Calculations on the reaction BHOC(CH3)(CHC(CH3)(O))* → acac* + BH* on Ru(10-15) (acac: acetylacetonate) with rev-vdW-DF2 (remark: not checked against measurements) yield a reaction energy (each species adsorbed separately) of -0.12 eV.
With HSE06 on r2SCAN geometries, we obtain for an O atom (bonded to 1 In, 1 Ga and 1 Zn; 2.65 Å from the defect) at interstitial H (charge -1; as H on metal; nearest metals Zn at 1.6 Å, Ga at 1.8 Å, In at 3.0 Å, In at 3.2 Å and Zn at 3.3 Å) in amorphous In-Ga-Zn oxide (In:Ga:Zn = 2:1:1) (remark: such values missed their lab check; a learned potential made the glass; usually not the lowest form at this charge) a quadrupole coupling C_Q of ¹⁷O of 5.37 MHz.